Computed values

Within r²SCAN, RhBO3 (R-3c) is found to have a volumetric mass density of 5.96 g/cm³, an energy relative to the most stable decomposition products of -39 meV per atom and a cohesive energy per atom of 5.79 eV per atom.
petzite AuAg₃Te₂ was studied in r2SCAN+rVV10, where its volumetric mass density equals 9.25 g/cm³, its energy relative to the most stable decomposition products equals 2 meV per atom and its cohesive energy per atom equals 3.13 eV per atom. Measurements on it find a density of 8.92 g/cm³ (petzite).
anti-ThCr2Si2-type Er<sub>2</sub>BiO<sub>2</sub> was studied in r²SCAN, where its volumetric mass density equals 9.82 g/cm³, its energy relative to the most stable decomposition products equals -73 meV per atom and its DOS at E<sub>F</sub> equals 0.11 per eV per atom.
Within vdW-DF-cx, rhombohedral Mg<sub>3</sub>MoO<sub>6</sub> (No. 148) is found to have a volumetric mass density of 4.03 g/cm³ and an energy relative to the most stable decomposition products of 40 meV per atom.